First-principles data

Compound  System  Functional  Computed direct band gap [eV]  Energy difference ΔE with respect to the unstrained lattice [meV/atom]  Average in-plane stress (tensile positive) [GPa]
low-pressure Mg$_3$BN$_3$  -0.75% (0001) biaxial strain  HSE06  2.681  1.001  -1.756